Calculated properties

According to HSE06 on r2SCAN geometries, the 24 In atoms in InGaZnO₄ in the amorphous phase (quenched, defect-free, sample ID 2) (remark: such values missed their lab check, which had only other elements; a learned potential made the glass) has an average magnitude of the ¹¹⁵In quadrupole coupling constant C_Q over all In atoms of 200 MHz, a mean absolute ¹¹⁵In quadrupolar coupling constant C_Q over the 12 sites coordinated by 5 O atoms of 235 MHz and a mean absolute ¹¹⁵In quadrupolar coupling constant C_Q over the 12 sites coordinated by 6 O atoms of 164 MHz.